- (11-20) trigonal GaB3N3P surface in P3m1, thickness t = 5.8 Å: r²SCAN+rVV10 surface energy σ -0.6 J/m^2
- (110) cubic SnCuAg surface in F-43m, thickness t = 4.3 Å: r²SCAN surface energy σ 0.9 J/m^2
- Lu2MoO6 in I-42m, (101) surface, 3.9 Å film: r²SCAN surface energy σ 0.7 J/m^2
- (100) orthorhombic AlHf2Si2 surface in Immm, thickness t = 5.7 Å: r²SCAN+rVV10+SOC surface energy σ 2.2 J/m^2
- (100) tetragonal Cu2GdSi2 surface in I4/mmm, thickness t = 4.0 Å: r²SCAN (remark: doubtful: it includes the strain energy of another functional's geometry) surface energy σ 1.7 J/m^2
- (11-20) rhombohedral RuLa2Si surface in R3m, thickness t = 6.3 Å: optB88-vdW (remark: doubtful: it includes the strain energy of another functional's geometry) surface energy σ 1.1 J/m^2
- (11-20) hexagonal Co2Ir surface in P-6m2, thickness t = 3.9 Å: SevenNet-l3i5 (machine-learned potential) (remark: not the ground state) surface energy σ 2.7 J/m^2
- (11-20) trigonal In2AgAuNi surface in P3m1, thickness t = 8.8 Å: r²SCAN surface energy σ 0.9 J/m^2
- (001) triclinic InSeO3F surface in P-1, thickness t = 13.0 Å: PBEsol surface energy σ 0.3 J/m^2
- (100) monoclinic SnPd5 surface in C2/m, thickness t = 8.3 Å: r²SCAN+SOC (remark: doubtful: it includes the strain energy of another functional's geometry) surface energy σ 1.6 J/m^2
- (100) tetragonal CaRbSb surface in P4/nmm, thickness t = 10.7 Å: vdW-DF3-opt2 (remark: doubtful: it includes the strain energy of another functional's geometry) surface energy σ 0.5 J/m^2
- ScBiO3 in P21/c, (001) surface, 15.0 Å film: r²SCAN+rVV10 surface energy σ 0.7 J/m^2
- (110) tetragonal ScYN2 surface in I41/amd, thickness t = 16.6 Å: PBEsol surface energy σ 2.3 J/m^2
- orthorhombic GeS2 (germanium disulphide) in Fdd2, (010) facet, thickness t = 20.7 Å: vdW-DF3-opt2 (remark: doubtful: it includes the strain energy of another functional's geometry) surface energy σ 0.3 J/m^2
- (100) tetragonal SnGaIr2Ba surface in P4/nmm, thickness t = 8.9 Å: r²SCAN surface energy σ 1.0 J/m^2
- (010) monoclinic PtLaGeSi surface in P21/m, thickness t = 13.0 Å: PBEsol surface energy σ 1.3 J/m^2
- (100) tetragonal InY4Se3 surface in I4/mmm, thickness t = 8.7 Å: HSE06 (remark: doubtful: it includes the strain energy of another functional's geometry) surface energy σ 0.6 J/m^2
- (11-20) rhombohedral ScRbS2 surface in R-3m, thickness t = 9.5 Å: HISS (remark: doubtful: it includes the strain energy of another functional's geometry) surface energy σ 0.6 J/m^2
- (10-10) hexagonal Cu2Ti surface in P6/mmm, thickness t = 3.6 Å: PBEsol surface energy σ 2.3 J/m^2
- (010) orthorhombic MoCS surface in Cmc21, thickness t = 20.2 Å: r²SCAN-L (remark: doubtful: it includes the strain energy of another functional's geometry) surface energy σ 0.7 J/m^2
- Ti3Fe4Ga in P4/mmm, (110) surface, 10.3 Å film: PBEsol surface energy σ 2.6 J/m^2
- (110) orthorhombic Cu2Y3 surface in Cmmm, thickness t = 4.2 Å: MACE-MPA-0 (machine-learned potential) surface energy σ 1.1 J/m^2
- (101) tetragonal Zr2La2O5Te2 surface in I4/mmm, thickness t = 4.1 Å: N12 (remark: doubtful: it includes the strain energy of another functional's geometry) surface energy σ 0.7 J/m^2
- (101) tetragonal AlPd2Pt surface in I4/mcm, thickness t = 8.9 Å: EAM (force field) (remark: doubtful) surface energy σ 1.6 J/m^2